DFT results

Pca2₁ HfO2 with 12.5% Nb on cation sites and 6.25% N on anion sites (stress-free, one quasi-random Hf28Nb4O60N4 cell, uniform polarization reversal with oxygen crossing the cation planes, through Pbcm) was studied in r²SCAN+rVV10, where its mean travel of the anions relative to the cations equals 0.682 Å and its effective charge of an anion over its travel equals -2.03 e.
C diffusion in bulk bcc Mo was studied in GGA-PBEsol (remark: the same calculation in r2SCAN missed its lab check), where its activation energy including any defect formation equals 1.33 eV.
The reaction O-[C4H12NSi]* + AlMe3 → O-AlMe2* + [C4H12NSi]Me (AlMe3 = trimethylaluminium) at a full inhibitor layer of bis(dimethylamino)dimethylsilane (bound by SiMe2(NMe2)2 + H* → SiC4H12N* + C2H7N; 2.1 per nm²) on amorphous SiO2 surface with an OH density of 4.1 nm⁻² (1.45 nm² cell) was studied in HSE06-D3(BJ)//r²SCAN+rVV10 (remark: not checked against measurements; one patch of a glass that a learned potential made; other bonds change too; the slab has a lower form), where its reaction energy (from the separated reactants to the separated products) equals -0.94 eV.
Within rev-vdW-DF2, O on an inner site of N in free-standing monolayer MoSi2N4 (remark: depends on the cell's size; such values missed their lab check) is found to have a transition level above valence band (0/-1) of 1.87 eV, a transition level below conduction band (0/-1) of -0.11 eV and a transition level relative to the vacuum level (0/-1) of -3.71 eV.
The reaction WOCl4 → WOCl3* + Cl* at a full inhibitor layer of butanethiol (bound by BuSH → C4H9* + S* + ½ H2; 2.7 per nm²) on bare W(110) surface (1.48 nm² cell, gas at 10 Pa) was studied in transition-state theory on r²SCAN+rVV10 (remark: not checked against measurements; an unconfirmed saddle; each molecule is taken to wait as the bound ion; the adsorbed precursor is ionized, so this holds only at about one per cell; the inhibitors move aside, over an unknown barrier; the top may be a constrained point on the way into the layer; with estimated vibrations), where its Arrhenius activation energy of the reaction from the adsorbed state (400 °C) equals 0.80 eV, its log10 of the prefactor of the reaction from the adsorbed state in s⁻¹ (400 °C) equals 12.2, its log10 of the rate constant of the reaction from the adsorbed state in s⁻¹ (400 °C) equals 6.2 and its log10 of the forward rate per site in s⁻¹, ignoring the reverse reaction (400 °C) equals 3.9.
gaseous SiEt(OMe)⁻ (doublet, anion of: ethyl(methoxo)silicon) was studied in ωB97X-D3(BJ), where its zero-point energy equals 2.887 eV.
a ferroelectric o-phase (Pca21) Hf0.5Zr0.5O2 (111) layer between two grounded Ru (0001) contacts (6 cation planes thick, ordered alloy, hcp Ru strained to fit the film, abrupt single-domain model, polarization counted from cubic fluorite, with Si in place of all the outermost cations at its top interface, at the bottom electrode) was studied in PBEsol on r²SCAN+rVV10 geometries (remark: the same calculation in r2SCAN+rVV10 missed its lab check; includes any change in the interface's bonding), where its change in the electron barrier on polarization switching (pointing away from the electrode minus toward it) equals -0.10 eV.
Heusler ScCu2In (Fm-3m) (r2SCAN structure) was studied in r²SCAN + spin-orbit coupling, where its ballistic conductance per area (across the (001) plane) equals 0.530 ×10¹⁵ S/m², its ballistic conductance per area (across the (110) plane) equals 0.541 ×10¹⁵ S/m² and its ballistic conductance per area (across the (111) plane) equals 0.578 ×10¹⁵ S/m².